rhombohedral rhodium(III) sulfide (space group No. 148) was studied in HSE06, on r2SCAN's cells, where its HSE06 gap's slope with pressure equals -30.5 meV per GPa and its HSE06 gap's slope with the logarithm of the volume equals 3.04 eV.
Within HSE06, on r2SCAN's cells, rhombohedral CoRhS<sub>3</sub> (space group No. 148) is found to have a HSE06 gap's slope with pressure of -8.3 meV per GPa and a HSE06 gap's slope with the logarithm of the volume of 1.22 eV.